formula & space group & system & theory & remark & result \\
\hline
NaICl$_{2}$ & P6$_{3}$/mmc & - & PBEsol & - & hole effective mass (harmonic mean over directions) 1.238 m_e; C$_{11}$ 16.26 GPa; C$_{12}$ 7.84 GPa; C$_{13}$ 13.90 GPa; C$_{33}$ 56.52 GPa \\
ordered MgAl$_{0.5}$Ga$_{1.5}$O$_{4}$ & Cm & - & EV93 & - & hole effective mass (harmonic mean over directions) 2.350 m_e \\
Ca$_{2}$MnRe$_{3}$O$_{16}$ & Cm & - & r²SCAN+D3(BJ) & - & hole effective mass (harmonic mean over directions) 5.070 m_e; E$_{mix}$ (ref. CaMn$_{2}$O$_{8}$ and CaRe$_{2}$O$_{8}$, both P$\bar{3}$m1) 1.023 meV per atom \\
Zn$_{12}$Si$_{5}$GeO$_{24}$ & P1 & - & PBEsol & - & hole effective mass (harmonic mean over directions) 3.078 m_e; frequency of the highest optical mode at Γ in the computed cell 943.5 cm⁻¹; E$_{mix}$ (ref. Zn$_{2}$SiO$_{4}$ and Zn$_{2}$GeO$_{4}$, both R$\bar{3}$) 1.344 meV per atom \\
ZrSn2S6 & P-31m & sheet, 2 layers & mTASK & doubtful & hole effective mass (harmonic mean over directions) 0.695 m_e \\
LaAlTa$_{2}$O$_{8}$ & P2 & - & HSE06 & doubtful & hole effective mass (harmonic mean over directions) 2.175 m_e \\
LaBrI2 & Cmcm & - & LDA & - & hole effective mass (harmonic mean over directions) 0.636 m_e \\
AlOCl & Pca2$_{1}$ & ultrathin sheet, 2 layers thick & r²SCAN+rVV10 & - & hole effective mass (harmonic mean over directions) 1.364 m_e \\
Cd$_{5}$ZnS$_{4}$Te$_{2}$ & Pmm2 & - & PBEsol & - & hole effective mass (harmonic mean over directions) 0.183 m_e \\
SiBiTe$_{3}$ & P$\bar{3}$1m & ultrathin sheet, number of layers: 1 & LDA & - & hole effective mass (harmonic mean over directions) 0.801 m_e \\
RuSbP & Pmn21 & - & r2SCAN & doubtful: the gap is so narrow that the bands may be inverted & hole effective mass (harmonic mean over directions) 0.746 m_e \\
Cd$_{5}$HgTe$_{6}$ & P31m & - & vdW-DF-cx & - & hole effective mass (harmonic mean over directions) 0.130 m_e \\
Ga2AlInTeSeS2 & Cm & - & r²SCAN+D3(BJ) & - & hole effective mass (harmonic mean over directions) 0.391 m_e \\
ordered Al$_{0.75}$Ga$_{0.25}$Sb$_{0.5}$As$_{0.5}$ & Amm2 & - & PBEsol & - & hole effective mass (harmonic mean over directions) 0.196 m_e; frequency of the highest optical mode at Γ in the computed cell 360.4 cm⁻¹; E$_{mix}$ (ref. Al$_{2}$SbAs and Ga$_{2}$SbAs, both Cmmm) 4.360 meV per atom \\
Al4GaN3As2 & P1 & - & HSE06 & - & hole effective mass (harmonic mean over directions) 1.363 m_e; E$_{mix}$ (ref. Ga$_{5}$N$_{3}$As$_{2}$ and Al$_{5}$N$_{3}$As$_{2}$, both C2) 16.38 meV per atom \\
ZnGa2Se3Te & C2 & - & HSE06 & - & hole effective mass (harmonic mean over directions) 0.336 m_e \\